{"compound": "triclinic Mg7Ge9O24", "space_group": "P1, #1", "method": "an optimally tuned hybrid with spin-orbit coupling", "calculated bandgap [eV]": 4.70}
{"compound": "cubic CoScTe", "space_group": "F-43m, #216", "method": "hybrid DFT (HSE06)", "calculated smallest direct band-gap energy E_g,dir [eV]": 1.71, "calculated electronic band gap E_g with SOC included [eV]": 1.25}
{"compound": "GeSi4P5", "space_group": "P42/m", "method": "hybrid DFT (HSE06)", "calculated bandgap [eV]": 1.27}
{"compound": "trigonal Ir3Si2", "space_group": "P-3m1, #164", "method": "DFT (r2SCAN)", "modulus of elasticity in shear [GPa]": 115, "tensile modulus [GPa]": 302}
{"compound": "tetragonal Ta5W17GaTe", "space_group": "I4mm, #107", "method": "DFT (r2SCAN)", "volume [A^3/atom]": 16.9}
{"compound": "orthorhombic Ti9N10", "space_group": "Cmmm, #65", "method": "DFT (r2SCAN)", "bulk modulus B [GPa]": 275}
{"compound": "triclinic CdAl3PbAs5(01-1)", "space_group": "P1, #1", "method": "DFT (r2SCAN)", "remark": "may be polar", "E_surf [J/m²]": 0.76}
{"compound": "tetragonal La2BiInO7", "space_group": "P4122, #91", "method": "the Wannier-Mott model (on r2SCAN's masses and permittivity)", "remark": "by the Wannier-Mott model", "calculated excitonic binding energy entering the optical bandgap [eV]": 0.19}